DFT results

| crystal | case | method | remark | E_a,app (from the gas-phase reactant) [eV] |
|---|---|---|---|---|
| the reaction O2* → 2 O* on Ru(0001) precovered with 5.9 CH3 per nm² | 1.02 nm² cell | r2SCAN+rVV10//rev-vdW-DF2 | the same calculation in rev-vdW-DF2 missed its lab check on clean surfaces' barriers; any barrier to entering the layer is left out | -2.08 |
| bond scission in HCOOH* to give HCO* and OH* on Mo(321) with a pre-existing C6H6 adlayer of density 1.2 nm⁻² | supercell area of 1.67 nm² | rev-vdW-DF2 | this method missed its lab check on clean surfaces' barriers; any barrier to entering the layer is left out | -1.58 |